| Formula | System | Functional | Remark | Result |
|---|---|---|---|---|
| F substituting for O in a TiN(001)/monoclinic HfO2(010)/TiN(001) stack | 2.1 Å from the electrode's outer plane at interface 1, at a site bonded to 3 Hf + 1 Ti, 9.4×10¹³ per cm² | r2SCAN | one site in one model; includes another atom's leaving its site | defect-induced gain in Bader electrons of the electrode 0.52; minimum bond length at the F atom (F–Hf bond) 2.1 Å; charge state of the F atom by Bader charge partitioning -0.79 e |
| Al on Hf's site in a stack of orthorhombic Hf0.5Zr0.5O2 between TiN(111) electrodes with 5.6 more O per nm² | 3.1 Å from the electrode's outer plane at interface 1, in the orthorhombic Hf0.5Zr0.5O2, at a site bonded to 7 O, 6.3×10¹³ per cm² | HSE06 | one site in one model; run without spin | defect-induced gain in Bader electrons of the electrode -0.43; charge state of the Al atom by Bader charge partitioning 2.57 e |